Q: What does DFT (r2SCAN) give for Zr₅FeSb₃ (space group P6₃/mcm)?
A: The computed E_gap is 0.0 eV.